clean Si(001)-(2×1) surface, band of the Si-P stretch of PH2 bonded to Si (mixed with the skeletal bend at Si bonded to C, P and two Si; skeletal bend at CH bonded to three Si; one mode per cell) at the reacting site after the step PH3(g) → PH2* + H* (at the two atoms of one dimer (bare Si and bare C)), supercell cross-section 2.4 nm² by r2SCAN+rVV10 (remark: the product may have lower forms) → mean length of the bonds involved in the stretch 2.266 Å, longitudinal interatomic force constant (Cartesian IFC) of the bond 9.6 eV/Å²
amorphous SiO2 slab bearing 4.1 OH per square nanometer of surface, band of the antisymmetric C-H stretch of CH3 bonded to N (4 modes per cell) at the reacting site after the step O-H* + O-Hf(NEtMe)3* → (O)2Hf(NEtMe)2* + HNEtMe (earlier: Hf(NEtMe)4 binds at O-H and loses NEtMe as HNEtMe), supercell cross-section 1.5 nm² by r2SCAN+rVV10 (remark: one small patch, and a learned potential made the glass; the product may have lower forms) → mean length of the bonds involved in the stretch 1.098 Å, longitudinal interatomic force constant (Cartesian IFC) of the bond 28.3 eV/Å²